| crystal | case | theory | remark | substrate work function before coating [eV] |
|---|---|---|---|---|
| bare Ir(111) | ordered monolayer of the phosphonic acid C12H27O3P (R-PO(OH)2 → RPO3* + H2, R = dodecyl), 4.49 molecules per nm², 2 per cell | rev-vdW-DF2 | not checked against measurements | 5.78 |